{"formula": "α-Sr2VO4", "sg": "I4/mmm", "case": "under biaxial strain of -0.5% in the (100) plane", "xc": "PBEsol+DMFT", "highest long-lived on-site d-electron moment in the paramagnetic (PM) phase [μ_B]": 0.701, "largest equal-time local magnetic moment of any d shell [μ_B]": 1.578, "ratio of the quasiparticle effective mass to the band mass": 2.153}
{"formula": "TiIn3C3", "sg": "P6_3/mmc", "xc": "HISS", "remark": "doubtful: a missing or small moment may come from starting with too little spin, or none", "average volume per atom [Å³/atom]": 15}
{"formula": "VCrPt6", "sg": "P-6m2", "xc": "r2SCAN", "remark": "doubtful: two programs disagree under PBEsol", "total magnetic moment per atom [μ_B/atom]": 0.5}
{"formula": "Ta2MoSe4Te2", "sg": "P3m1", "xc": "MVS", "mean density of states in a window of roughly ±0.2 eV centred on EF [states/eV per atom]": 0.605}
{"formula": "ZrGeO4", "sg": "R-3m", "case": "at the lattice parameters of ZrHfO4", "xc": "optB86b-vdW", "theoretical lowest direct band-gap energy E_dir [eV]": 1.599}
{"formula": "Nb3CoNi2Si3", "sg": "P3m1", "case": "under biaxial strain of -0.5% in the (0001) plane", "xc": "LAK", "remark": "doubtful: the average over energy may be far from the value at the Fermi level itself, and can even change the other way", "mean density of states in a window of roughly ±0.2 eV centred on EF [states/eV per atom]": 0.469}
{"formula": "ZnLa2C2", "sg": "I4/mmm", "xc": "AM05", "remark": "doubtful: it includes the strain energy of another functional's geometry", "E_form [eV atom⁻¹]": 0.0}
{"formula": "Y3NiLiCuAl3", "sg": "P-62c", "xc": "BEEF-vdW", "mean density of states in a window of roughly ±0.4 eV centred on EF [states/eV per atom]": 0.794}
{"formula": "YScTl2Te4", "sg": "P2/m", "xc": "vdW-DF-cx", "E_form [eV atom⁻¹]": -1.0}
{"formula": "Ag2MnCl4", "sg": "I-4", "xc": "r2SCAN", "electron effective mass [m0]": 0.39}
{"formula": "PtV2Se6", "sg": "C2/m", "case": "ferromagnetic order", "xc": "r²SCAN+D3(BJ)", "cell parameter a [angstrom]": 13.03, "cell parameter along the b axis [angstrom]": 3.496, "lattice parameter c [angstrom]": 8.426, "mass density [g cm⁻³]": 6.878, "mean nearest-neighbor separation [angstrom]": 2.471, "angle β between the conventional lattice vectors a and c [degrees]": 104.1}
{"formula": "PbSnSe3", "sg": "Amm2", "xc": "PBEsol", "average volume per atom [Å³/atom]": 31}
{"formula": "Mg2Zn4Se5Te", "sg": "Cm", "case": "under biaxial strain of -1% in the (100) plane", "xc": "TM", "theoretical lowest direct band-gap energy E_dir [eV]": 1.247}
{"formula": "Sn8Pb", "sg": "I4/mmm", "xc": "PBEsol", "average volume per atom [Å³/atom]": 27}
{"formula": "Pb4ZnS4Se", "sg": "R3m", "xc": "LDA", "remark": "doubtful: it includes the strain energy of another functional's geometry", "E_form [eV atom⁻¹]": -0.7}
{"formula": "Zn2Hg2SeTe3", "sg": "P3m1", "xc": "MACE-MPA-0 (machine-learned potential)", "elastic modulus C44 [GPa]": 14.37, "VRH Poisson's ratio": 0.324, "isotropic aggregate VP [km s⁻¹]": 3.111, "transverse acoustic velocity vT in polycrystalline form [km s⁻¹]": 1.588, "Debye temperature (elastic) [K]": 167.1}